First-principles data

crystal & case & functional & remark & 0 K bond dissociation energy [eV] \\
\hline
the gas-phase dissociation AsHBr → AsH + Br & - & PBE0-D3(BJ)//ωB97X-D3(BJ) & not checked against measurements & 2.69 \\
the gas-phase dissociation Mn(OH) → Mn + OH & - & CCSD(T)//ωB97X-D3(BJ) & not checked against measurements & 3.35 \\
unimolecular gas-phase decomposition of Zn(NH$_2$)$_2$ to Zn(NH$_2$) + NH$_2$ & - & CCSD(T)//ωB97X-D3(BJ) & not checked against measurements & 3.78 \\
unimolecular gas-phase decomposition of HfCl$_3$(O$_2$CH) to HfCl$_3$ + O$_2$CH & - & B2GP-PLYP-D3(BJ)//ωB97X-D3(BJ) & not checked against measurements & 5.84 \\
gas-phase dissociation GeCl3(OSiMe3) → GeCl2(OSiMe3) + Cl & - & r2SCAN-D4//ωB97X-D3(BJ) & not checked against measurements & 3.81 \\
gas-phase dissociation nPrNH2 → nPr + NH2 & parent molecule: propylamine & PBE0-D3(BJ)//ωB97X-D3(BJ) & not checked against measurements & 3.50 \\
the gas-phase dissociation InEt2Cl → InEtCl + C2H5 & - & CCSD(T)//ωB97X-D3(BJ) & not checked against measurements & 2.43 \\
the gas-phase dissociation Co(tBu-dad) → Co + tBu-dad & tBu-dad: 1,4-di-tert-butyl-1,4-diazabutadiene & r2SCAN-D4//ωB97X-D3(BJ) & not checked against measurements; a ground state's spin is unsure & 2.35 \\
the gas-phase dissociation BHMeCl → BMeCl + H & - & B2GP-PLYP-D3(BJ)//ωB97X-D3(BJ) & not checked against measurements & 4.36 \\
vapor-phase elimination of atomic F from GeF$_3$(OH) to give GeF$_2$(OH) & - & ωB97M-V//ωB97X-D3(BJ) & not checked against measurements & 5.28 \\
unimolecular gas-phase decomposition of Bi(SH)$_3$ to Bi(SH)$_2$ + SH & - & CCSD(T)//ωB97X-D3(BJ) & not checked against measurements & 2.27 \\
gas-phase dissociation Si(OEt)4 → Si(OEt)3 + OEt & - & r2SCAN-D4//ωB97X-D3(BJ) & not checked against measurements; a structure keeps a stray imaginary mode & 4.94 \\